First-principles data

formula	case	functional	remark	0 K thermochemical threshold energy [eV]
the gas-phase dissociative electron attachment e⁻ + IrF(CO)2 → Ir(CO)2⁻ + F	-	ωB97M-V//ωB97X-D3(BJ)	not checked against measurements	2.91
electron-impact fragmentation of TaCl5(CO) gas into the anion TaCl5⁻ and the cation CO⁺	-	B2GP-PLYP-D3(BJ)//ωB97X-D3(BJ)	not checked against measurements	12.01
gas-phase dissociative electron attachment e⁻ + PdCpF → PdF + Cp⁻	-	ωB97M-V//ωB97X-D3(BJ)	not checked against measurements; a ground state's spin is unsure	0.27
ionizing collision of an electron with a free PO2 molecule producing PO + O⁺ + 2e	-	B2GP-PLYP-D3(BJ)//ωB97X-D3(BJ)	not checked against measurements	18.75
the gas-phase ion-pair formation e⁻ + (COF)2 → CFCFO⁺ + O⁻ + e⁻	parent molecule: oxalyl fluoride	ωB97M-V//ωB97X-D3(BJ)	not checked against measurements	16.59
gas-phase dissociative ionization e⁻ + Ni(CO)3(thf) → Ni(CO)2(thf) + CO⁺ + 2 e⁻	thf: tetrahydrofuran	r2SCAN-D4//ωB97X-D3(BJ)	not checked against measurements	15.17
gas-phase dissociative ionization e⁻ + AgMe → Ag⁺ + CH3 + 2 e⁻	-	PBE0-D3(BJ)//ωB97X-D3(BJ)	not checked against measurements	9.36
the gas-phase dissociative ionization e⁻ + RuH2 → RuH⁺ + H + 2 e⁻	-	PBE0-D3(BJ)//ωB97X-D3(BJ)	not checked against measurements; a ground state's spin is unsure	10.77
ionizing collision of an electron with a free GeH2Br molecule producing GeH2 + Br⁺ + 2e	-	PBE0-D3(BJ)//ωB97X-D3(BJ)	not checked against measurements	14.35
fragmentation of an isolated B(SiCl3)Cl2 molecule into BCl2⁻ and SiCl3 upon electron attachment	-	B2GP-PLYP-D3(BJ)//ωB97X-D3(BJ)	not checked against measurements	2.48
the gas-phase dissociative electron attachment e⁻ + TiCl(OMe)2 → TiCl(OMe) + OCH3⁻	-	B2GP-PLYP-D3(BJ)//ωB97X-D3(BJ)	not checked against measurements	3.15
gas-phase dissociative ionization e⁻ + SnMe2(NH2)2 → SnMe(NH2)2 + CH3⁺ + 2 e⁻	-	ωB97M-V//ωB97X-D3(BJ)	not checked against measurements	12.59
electron-induced heterolytic cleavage GaFCl → GaCl⁺ + F⁻ in the gas phase	-	PBE0-D3(BJ)//ωB97X-D3(BJ)	not checked against measurements	9.65
gas-phase dissociative electron attachment e⁻ + CuCp(CO) → Cu(CO)⁻ (as loosely held pieces) + Cp	-	ωB97M-V//ωB97X-D3(BJ)	not checked against measurements; a ground state's spin is unsure	2.99
gas-phase dissociative ionization e⁻ + SbCl2(OMe) → SbCl(OMe)⁺ + Cl + 2 e⁻	-	CCSD(T)//ωB97X-D3(BJ)	not checked against measurements	11.12
CF3⁺ + SiH + 2e⁻ fragmentation channel of gas-phase SiH(CF3) under electron impact	-	PBE0-D3(BJ)//ωB97X-D3(BJ)	not checked against measurements	11.93
fragmentation of an isolated W(C6H6)(CO)3 molecule into W(C6H6)(CO)2⁻ and CO upon electron attachment	-	r2SCAN-D4//ωB97X-D3(BJ)	not checked against measurements	1.31
gas-phase dissociative ionization e⁻ + GeH3Et → GeH3⁺ + C2H5 + 2 e⁻	-	PBE0-D3(BJ)//ωB97X-D3(BJ)	not checked against measurements	11.07
gas-phase dissociative ionization e⁻ + Mo(iPrCp)2 → Mo(iPrCp)⁺ (rearranged) + iPrCp + 2 e⁻	-	PBE0-D3(BJ)//ωB97X-D3(BJ)	not checked against measurements	10.90
electron-induced heterolytic cleavage AgCl(CO) → Ag(CO)⁺ + Cl⁻ in the gas phase	-	B2GP-PLYP-D3(BJ)//ωB97X-D3(BJ)	not checked against measurements	7.19
dissociative attachment of a free electron to ReOCl2 (gas phase, products ReOCl⁻ and Cl)	-	PBE0-D3(BJ)//ωB97X-D3(BJ)	not checked against measurements	2.34
gas-phase ion-pair process e⁻ + MoCl4(OH) → MoCl4⁺ + OH⁻ + e⁻	-	r2SCAN-D4//ωB97X-D3(BJ)	not checked against measurements	9.65
the gas-phase dissociative ionization e⁻ + GeMe3I → GeMe3⁺ + I + 2 e⁻	-	ωB97M-V//ωB97X-D3(BJ)	not checked against measurements	9.35
the gas-phase dissociative ionization e⁻ + InCl2(StBu) → InCl(StBu) + Cl⁺ + 2 e⁻	-	PBE0-D3(BJ)//ωB97X-D3(BJ)	not checked against measurements	16.72